First-principles data

Within r2SCAN+D3(BJ), CaCu2 intermetallic (space group Imma, #74) is found to have a density of states within about 0.2 eV of the Fermi level of 0.368 states/eV per atom. Within hybrid DFT (HSE06), calcium gold aluminum silicide (Ca3AuAl3Si2) (space group P-62m, #189) (in the unit cell of Ca3NiAl3Si2) is found to have a density of states within about 0.2 eV of the Fermi level of 0.120 states/eV per atom. HfNbTa2C4 (space group P2/m) was studied in DFT (r2SCAN), where its density of states within about 0.2 eV of the Fermi level equals 0.311 states/eV per atom. Within r2SCAN+SOC, AuPt2Zn intermetallic (space group P4/mmm, #123) is found to have a density of states within about 0.2 eV of the Fermi level of 0.628 states/eV per atom. tin indium nitride (Sn2InN) (space group R3m, #160) was studied in AM05, where its density of states within about 0.2 eV of the Fermi level equals 0.380 states/eV per atom and its mean Fermi velocity equals 8.188 10⁵ m/s. Hf2ZrRh intermetallic (space group P4/mmm, #123) was studied in DFT-LDA, where its density of states within about 0.2 eV of the Fermi level equals 0.855 states/eV per atom. Within optB88-vdW, Nb2PtPd3 (space group Pmm2) is found to have a density of states within about 0.2 eV of the Fermi level of 0.641 states/eV per atom. yttrium nitride (YN2) (space group C2/c, #15) (in the unit cell of LaN2) was studied in DFT (r2SCAN), where its density of states within about 0.2 eV of the Fermi level equals 0.481 states/eV per atom, its Drude plasma energy (mean over directions) equals 4.272 eV and its resistivity times mean free path, ρλ (mean over directions) equals 12.80 10⁻¹⁶ Ω m².